Computed values

Hf3TiO8 (I-42m) by derived from HSE06, and from the Bethe-Salpeter equation (on r2SCAN's bands, from G0W0's gap), with any spin-orbit correction -> E_opt (lowest bright exciton, with any SOC correction) 4.92 eV
Ca2Si5N8 (Cc) by derived from the Bethe-Salpeter equation (on r2SCAN's bands, from G0W0's gap), with any spin-orbit correction -> E_opt (lowest bright exciton, with any SOC correction) 5.55 eV
corundum-type Mg4Ta2O9 by derived from HSE06, and from the Bethe-Salpeter equation (on r2SCAN's bands, from G0W0's gap), with any spin-orbit correction -> E_opt (lowest bright exciton, with any SOC correction) 5.80 eV
CaHf(AsO4)2 (C2/m) by derived from HSE06, and from the Bethe-Salpeter equation (on r2SCAN's bands, from G0W0's gap), with any spin-orbit correction -> E_opt (lowest bright exciton, with any SOC correction) 5.85 eV
aragonite-type PbCO3 by derived from HSE06, and from the Bethe-Salpeter equation (on r2SCAN's bands, from G0W0's gap), with any spin-orbit correction -> E_opt (lowest bright exciton, with any SOC correction) 5.09 eV
LiSi2N3 (Cmc21) by derived from the Bethe-Salpeter equation (on r2SCAN's bands, from G0W0's gap), with any spin-orbit correction -> E_opt (lowest bright exciton, with any SOC correction) 7.15 eV
HfGe2O6 (P-31m), gap: G0W0 by derived from HSE06, and from the Bethe-Salpeter equation (on r2SCAN's bands, from G0W0's gap), with any spin-orbit correction -> E_opt (lowest bright exciton, with any SOC correction) 6.05 eV
monoclinic ZnWO4 by derived from HSE06, and from the Bethe-Salpeter equation (on r2SCAN's bands, from G0W0's gap), with any spin-orbit correction -> E_opt (lowest bright exciton, with any SOC correction) 4.02 eV
ZnTiNb2O8 (C2/c), gap: G0W0 by derived from HSE06, and from the Bethe-Salpeter equation (on r2SCAN's bands, from G0W0's gap), with any spin-orbit correction -> E_opt (lowest bright exciton, with any SOC correction) 4.23 eV
Ba2ZnGe2O7 (P-421m) by the Bethe-Salpeter equation (on r2SCAN's bands, from G0W0's gap), with any spin-orbit correction -> E_opt (lowest bright exciton, with any SOC correction) 5.52 eV
K2NiF4-type CaNdAlO4 (I4mm) by derived from HSE06, and from the Bethe-Salpeter equation (on r2SCAN's bands, from G0W0's gap), with any spin-orbit correction -> E_opt (lowest bright exciton, with any SOC correction) 5.67 eV
Hf3SiO8 (P-43m) by derived from HSE06, and from the Bethe-Salpeter equation (on r2SCAN's bands, from G0W0's gap), with any spin-orbit correction -> E_opt (lowest bright exciton, with any SOC correction) 5.84 eV
ZnCrO4 (Cmcm) by derived from the Bethe-Salpeter equation (on r2SCAN's bands, from G0W0's gap), with any spin-orbit correction -> E_opt (lowest bright exciton, with any SOC correction) 3.20 eV
wolframite-type ZnMoO4 by derived from HSE06, and from the Bethe-Salpeter equation (on r2SCAN's bands, from G0W0's gap), with any spin-orbit correction -> E_opt (lowest bright exciton, with any SOC correction) 3.22 eV
Sr3GeO5 (I4cm) by derived from HSE06, and from the Bethe-Salpeter equation (on r2SCAN's bands, from G0W0's gap), with any spin-orbit correction -> E_opt (lowest bright exciton, with any SOC correction) 4.96 eV
orthorhombic PrScO3 by derived from HSE06, and from the Bethe-Salpeter equation (on r2SCAN's bands, from G0W0's gap), with any spin-orbit correction -> E_opt (lowest bright exciton, with any SOC correction) 6.23 eV
double perovskite Cs2NaHoCl6 by derived from HSE06, and from the Bethe-Salpeter equation (on r2SCAN's bands, from G0W0's gap), with any spin-orbit correction -> E_opt (lowest bright exciton, with any SOC correction) 7.18 eV
rock salt SrO by derived from HSE06, and from the Bethe-Salpeter equation (on r2SCAN's bands, from G0W0's gap), with any spin-orbit correction -> E_opt (lowest bright exciton, with any SOC correction) 5.18 eV
calcium-ferrite-type CaGa2O4 (Pnma) by derived from HSE06, and from the Bethe-Salpeter equation (on r2SCAN's bands, from G0W0's gap), with any spin-orbit correction -> E_opt (lowest bright exciton, with any SOC correction) 5.60 eV
InGa3O6 (P-1) by derived from HSE06, and from the Bethe-Salpeter equation (on r2SCAN's bands, from G0W0's gap), with any spin-orbit correction -> E_opt (lowest bright exciton, with any SOC correction) 4.24 eV
Sr2SnO4 (Cmce) by derived from HSE06, and from the Bethe-Salpeter equation (on r2SCAN's bands, from G0W0's gap), with any spin-orbit correction -> E_opt (lowest bright exciton, with any SOC correction) 5.18 eV
wolframite InTaO4 by derived from HSE06, and from the Bethe-Salpeter equation (on r2SCAN's bands, from G0W0's gap), with any spin-orbit correction -> E_opt (lowest bright exciton, with any SOC correction) 5.30 eV
Ga2Ge2O7 (P21/c) by derived from HSE06, and from the Bethe-Salpeter equation (on r2SCAN's bands, from G0W0's gap), with any spin-orbit correction -> E_opt (lowest bright exciton, with any SOC correction) 5.17 eV